Crystal; Space group; Case; Method; Remark; Surface energy [J/m2]
Na2Li2Sr2CaSi2N6 (010) surface; Cm; -; DFT (r2SCAN); -; 0.91
PdSn4 (10-12) surface; P3_121; -; DFT (r2SCAN); -; 0.46
Ba6Sr4V6O25 (100) surface; P1; -; DFT (r2SCAN); perhaps lowered by a distortion; 0.66
KPtGa6 (101) surface; P4/mmm; -; DFT (r2SCAN); -; 0.73
Na4AgAsSe (001) surface; Imma; -; DFT (r2SCAN); -; 0.46
Sr5NiPd2Zn2 (021) surface; Cmcm; without spin polarization; DFT (r2SCAN); -; 0.52
Li2AgAuO2 (100) surface; Fmmm; -; DFT (r2SCAN); -; 0.39
Lu2RuAl3 (11-20) surface; P6_3/mmc; -; DFT (r2SCAN); -; 1.64
La2HfRuO6 (10-1) surface; P2_1/c; -; DFT (r2SCAN); -; 1.57
K3Sc10S15 (001) surface; C2/m; -; DFT (r2SCAN); -; 0.31
Sr2Pa2O7 (331) surface; Fd-3m; -; DFT (r2SCAN); may be polar; 1.17
K2PbSnI2Cl4 (100) surface; P2_1/c; -; r²SCAN+rVV10; -; 0.21
MoBe12 (112) surface; I4/mmm; -; DFT (r2SCAN); -; 2.56
Re2GaAlSi2; Pmma; (113) surface; DFT (r2SCAN); -; 2.37
YAg3Sc2S6 (2-1-11) surface; P31m; -; DFT (r2SCAN); -; 0.43
WCo2Zn (110) surface; Fm-3m; -; DFT (r2SCAN); -; 2.74
Ca3YbS4 (010) surface; Pmmm; -; DFT (r2SCAN); -; 0.54
CoMnTe2 (10-10) surface; P-3m1; -; DFT (r2SCAN); -; 0.52
BPO4NH3 (10-12) surface; P3; -; r²SCAN+D4; -; 0.83
Rh5Ge3; R-3m; (01-15) surface; DFT (r2SCAN); -; 1.73
Li4BaCa2Si2N6 (100) surface; C2/m; -; DFT (r2SCAN); perhaps lowered by a distortion; 0.69
KCuHfS3; Cmcm; (001) surface; r²SCAN+rVV10; -; 0.70
BaMgSe2 (001) surface; Pnma; -; DFT (r2SCAN); -; 0.54
Pt4SnSi3; P21; (10-1) surface; DFT (r2SCAN); -; 1.03
LiScNbAl (100) surface; F-43m; -; DFT (r2SCAN); -; 1.58
Y2Mg2NiCuBi4 (01-18) surface; R3m; without spin polarization; r²SCAN+rVV10; -; 0.88
GeO2; I-42d; (110) surface; DFT (r2SCAN); -; 0.46
Hf4ReMnIr2 (01-18) surface; R-3m; without spin polarization; DFT (r2SCAN); -; 2.64
MgTaCoZn (311) surface; F-43m; without spin polarization; DFT (r2SCAN); perhaps lowered by a distortion; 1.63
Ta2Ir5Pd (001) surface; P4/mmm; -; DFT (r2SCAN); -; 3.13
CsNi12CuZn9As2 (001) surface; P4/mmm; -; DFT (r2SCAN); -; 0.30
BiCu2O4; I41/a; (211) surface; r²SCAN+U+rVV10; -; 1.07